tetragonal Mg2WPd9 [P4/mmm, #123] was studied in v2-sregTM, where its density of states N(E) averaged over approximately EF ± 0.4 eV equals 0.666 states/eV per atom.